DFT results

## K2PdAs2 (010) in Cmcm
r2SCAN+rVV10 results
ionization energy: 1.96 eV

## BiScO4 (101) in P2/c
r2SCAN meta-GGA results
ionization energy: 6.02 eV

## CCPSe (001) in C2
r2SCAN+rVV10 results
ionization energy: 5.22 eV

## bismuth oxyselenide (101) in I4/mmm
r2SCAN+rVV10 results
ionization energy: 4.67 eV
experiment: Bi2O2Se (I4/mmm): ionisation energy = 5.1 eV (n-type, valence band level)